DFT results

crystal  space group  case  method  remark  result  observed
CuAg2VS3Se  Cm  -  DFT-PBEsol  -  bulk modulus K 34 GPa  -
ZrNbIr10  C2/m  -  DFT-PBEsol  -  density of states within about 0.4 eV of the Fermi energy 0.759 states/eV per atom; polycrystalline shear modulus in the Voigt-Reuss-Hill approximation 200.9 GPa; E_Hill 502.3 GPa; isotropic Poisson ratio (VRH) 0.250; v_L (polycrystal) 5.508 km s⁻¹; transverse elastic wave velocity in the polycrystal 3.180 km s⁻¹  -
MnZn2InN  P4/mmm  on the lattice of MnCo2InN  MS-B86bl  -  density of states within about 0.2 eV of the Fermi energy 0.338 states/eV per atom; near-E_F spin polarization -19.08 %; maximum local spin moment 2.584 μ_B  -
TaNb2MoW12  Fmmm  at 4 GPa  DFT-PBEsol  -  density of states within about 0.4 eV of the Fermi energy 0.430 states/eV per atom  -
Ca3Ga2O6  I4/mmm  -  DFT-PBEsol  -  ε_s 61  -
K5AgO2Se  P4/mmm  -  HISS  -  calculated VBM–CBM gap 3.3 eV  -
RuPtNi3Al5  P4mm  -  DFT (r2SCAN)  -  ΔH_f -0.8 eV/atom  -
Lu2Pd3ZnSi4  P-4m2  -  DFT (LDA)  doubtful  density of states within about 0.2 eV of the Fermi energy 0.308 states/eV per atom  -
Cu3S2Se  R3m  -  DFT (LDA)  -  ΔH_f -0.2 eV/atom  -
CuNb2Sb3  P-4m2  -  SOGGA  -  min. optical phonon freq. at Γ (imag. as negative) 94.24 cm-1  -
AlGa2NAs2  Imm2  -  MACE-MPA-0 (machine-learned potential)  doubtful: it relaxed to a cell whose proportions differ from the given one's by over 8%  bulk modulus K 83 GPa  -
Ti3FeTe6  R-3  -  r2SCAN+rVV10  -  density of states within about 0.2 eV of the Fermi energy 0.643 states/eV per atom  -
Cs2BiF6  Fm-3m  -  mBEEF  doubtful: the average over energy may be far from the value at the Fermi level itself, and can even change the other way  density of states within about 0.2 eV of the Fermi energy 0.555 states/eV per atom  -
MnGaGe  P4/nmm  spins ferromagnetic  DFT (r2SCAN)  -  length of lattice vector a 4.020 Å; unit-cell edge length c 5.905 Å; density 6.867 g/cc; average nearest-neighbour interatomic distance 2.527 Å  MnGaGe (Cu2Sb type, P4/nmm): a = 3.963, c = 5.895 Å
Mo2IrCo5  Amm2  +1.5% shear strain between [010] and [100]  DFT-PBEsol  -  density of states within about 0.2 eV of the Fermi energy 0.843 states/eV per atom; near-E_F spin polarization 4.49 %; maximum local spin moment 0.551 μ_B; energy relative to the unstrained structure 1.081 meV atom⁻¹; shear stress component 1.963 GPa  -
Na3LiGa4C4  P-6m2  -  DFT-PBEsol  -  ΔH_f 0.4 eV/atom  -
Ag4SeS  R-3m  -  DFT-PBEsol  -  volume 19 Å3/atom  -
ZrVPt2Se8  P2/m  -  hybrid DFT (HSE06)  -  calculated VBM–CBM gap 0.0 eV  -
NpCu4Al8  I4/mmm  +4.5% biaxial strain in the (001) plane  DFT-PBEsol  -  volume 16 Å3/atom  -
Ga2AlAs2Sb  P3m1  -  PET-OMAD-S (machine-learned potential)  without LO-TO splitting  top zone-centre optical mode 357 cm-1  -
Y4Al5Zn  Amm2  -  DFT (r2SCAN)  -  volume 22 Å3/atom  -
PbMn2F6  P-31m  -  DFT-PBEsol  -  density 5.195 g/cc; average nearest-neighbour interatomic distance 2.148 Å; length of lattice vector a 5.552 Å; unit-cell edge length c 5.162 Å; average distance from the Pb site to its 6 nearest neighbors 2.470 Å  -
MgCo4Zn3  P4/mmm  -  DFT (r2SCAN)  -  density 7.535 g/cc; average nearest-neighbour interatomic distance 2.542 Å; length of lattice vector a 3.595 Å; unit-cell edge length c 7.781 Å; average distance from the Co site to its 12 nearest neighbors 2.613 Å  -
TaZn7  Fm-3m  -  optB88-vdW  -  density of states within about 0.2 eV of the Fermi energy 0.298 states/eV per atom  -